We ran ωB97M-V//ωB97X-D3(BJ) on the gas-phase dissociative electron attachment e⁻ + InCl2(Me-amd) → InCl(Me-amd) + Cl⁻ (Me-amd: N,N'-dimethylacetamidinato) (remark: not checked against measurements) and found that its 0 K thermochemical limit for the reaction is 0.49 eV. We ran PBE0-D3(BJ)//ωB97X-D3(BJ) on the gas-phase electron-impact dissociative ionization NiCl(OH) + e⁻ → OH⁺ + NiCl + 2e⁻ (remark: not checked against measurements) and found that its 0 K thermochemical limit for the reaction is 16.70 eV. We ran r2SCAN-D4//ωB97X-D3(BJ) on the gas-phase dissociative ionization e⁻ + Hthd → (CH3)3CC(OH)CHCO + tBu⁺ + 2 e⁻ (parent molecule: 2,2,6,6-tetramethyl-3,5-heptanedione (enol)) and found that its 0 K thermochemical limit for the reaction is 10.01 eV. We ran PBE0-D3(BJ)//ωB97X-D3(BJ) on the gas-phase dissociative electron attachment e⁻ + ReO2H → ReO2⁻ + H (remark: not checked against measurements; a ground state's spin is unsure) and found that its 0 K thermochemical limit for the reaction is 0.85 eV. When the gas-phase dissociative electron attachment e⁻ + GaEtCl2 → GaEtCl + Cl⁻ is calculated with B2GP-PLYP-D3(BJ)//ωB97X-D3(BJ) (remark: not checked against measurements), the 0 K thermochemical limit for the reaction is 0.83 eV. When the gas-phase ion-pair formation e⁻ + ZrCp(NH2)3 → Zr(NH2)3⁺ + Cp⁻ + e⁻ is calculated with B2GP-PLYP-D3(BJ)//ωB97X-D3(BJ) (remark: not checked against measurements), the 0 K thermochemical limit for the reaction is 8.18 eV. We ran r2SCAN-D4//ωB97X-D3(BJ) on the gas-phase ion-pair formation e⁻ + LuBr → Lu⁺ + Br⁻ + e⁻ (remark: not checked against measurements) and found that its 0 K thermochemical limit for the reaction is 7.34 eV. When the gas-phase dissociative ionization e⁻ + HfEtCl3 → HfCl3 + C2H5⁺ + 2 e⁻ is calculated with B2GP-PLYP-D3(BJ)//ωB97X-D3(BJ) (remark: not checked against measurements), the 0 K thermochemical limit for the reaction is 11.28 eV. We ran ωB97M-V//ωB97X-D3(BJ) on the gas-phase dissociative ionization e⁻ + BiF4 → BiF3 + F⁺ + 2 e⁻ (remark: not checked against measurements) and found that its 0 K thermochemical limit for the reaction is 18.38 eV. We ran ωB97M-V//ωB97X-D3(BJ) on the gas-phase dissociative electron attachment e⁻ + AlMe3(PMe3) → AlMe2(PMe3) + CH3⁻ (remark: not checked against measurements) and found that its 0 K thermochemical limit for the reaction is 3.64 eV. When electron-impact cracking of AlCl3(CO) gas to AlCl3⁺ + CO + 2e⁻ is calculated with r2SCAN-D4//ωB97X-D3(BJ) (remark: not checked against measurements), the 0 K thermochemical limit for the reaction is 11.70 eV. When the gas-phase dissociative electron attachment e⁻ + PO(OMe) → P(OMe) + O⁻ is calculated with r2SCAN-D4//ωB97X-D3(BJ) (remark: not checked against measurements), the 0 K thermochemical limit for the reaction is 5.52 eV. We ran CCSD(T)//ωB97X-D3(BJ) on the gas-phase dissociative ionization e⁻ + InH3(PMe3) → InH2(PMe3)⁺ + H + 2 e⁻ (remark: not checked against measurements) and found that its 0 K thermochemical limit for the reaction is 8.41 eV. We ran PBE0-D3(BJ)//ωB97X-D3(BJ) on electron-impact cracking of (COF)2 gas to OCFCO⁺ + F + 2e⁻ (parent molecule: oxalyl fluoride) and found that its 0 K thermochemical limit for the reaction is 13.81 eV. We ran ωB97M-V//ωB97X-D3(BJ) on the gas-phase dissociative ionization e⁻ + MoCpF2 → MoCpF⁺ + F + 2 e⁻ (remark: not checked against measurements; a ground state's spin is unsure) and found that its 0 K thermochemical limit for the reaction is 11.50 eV. We ran CCSD(T)//ωB97X-D3(BJ) on dissociative electron attachment to gas-phase BF2(NH2) yielding F⁻ and BF(NH2) (remark: not checked against measurements) and found that its 0 K thermochemical limit for the reaction is 3.97 eV. We ran CCSD(T)//ωB97X-D3(BJ) on the gas-phase dissociative electron attachment e⁻ + RuEt(CO)2 → RuEt(CO)⁻ + CO (remark: not checked against measurements; a ground state's spin is unsure) and found that its 0 K thermochemical limit for the reaction is 0.66 eV. We ran r2SCAN-D4//ωB97X-D3(BJ) on the gas-phase dissociative electron attachment e⁻ + CuCp(PH3) → CuCp⁻ + PH3 (remark: not checked against measurements; a structure keeps a stray imaginary mode) and found that its 0 K thermochemical limit for the reaction is 1.11 eV. When the gas-phase dissociative electron attachment e⁻ + SiCl3(OSiH3) → SiCl3 + SiH3O⁻ is calculated with r2SCAN-D4//ωB97X-D3(BJ) (remark: not checked against measurements), the 0 K thermochemical limit for the reaction is 2.35 eV. We ran r2SCAN-D4//ωB97X-D3(BJ) on the gas-phase ion-pair formation e⁻ + CHF2OCH3 → CHF2OCH2⁺ + H⁻ + e⁻ (parent molecule: difluoromethyl methyl ether) (remark: not checked against measurements) and found that its 0 K thermochemical limit for the reaction is 11.26 eV. When the gas-phase dissociative ionization e⁻ + MgMe(NH2) → MgMe⁺ + NH2 + 2 e⁻ is calculated with B2GP-PLYP-D3(BJ)//ωB97X-D3(BJ) (remark: not checked against measurements), the 0 K thermochemical limit for the reaction is 10.16 eV. We ran B2GP-PLYP-D3(BJ)//ωB97X-D3(BJ) on the gas-phase dissociative electron attachment e⁻ + IrO(OH)2 → IrO(OH)⁻ + OH (remark: not checked against measurements) and found that its 0 K thermochemical limit for the reaction is 1.03 eV. We ran ωB97M-V//ωB97X-D3(BJ) on electron-impact cracking of MgHCl gas to MgH⁺ + Cl + 2e⁻ (remark: not checked against measurements) and found that its 0 K thermochemical limit for the reaction is 11.80 eV. When the gas-phase dissociative ionization e⁻ + SiHMe → SiMe + H⁺ + 2 e⁻ is calculated with PBE0-D3(BJ)//ωB97X-D3(BJ) (remark: not checked against measurements), the 0 K thermochemical limit for the reaction is 16.69 eV.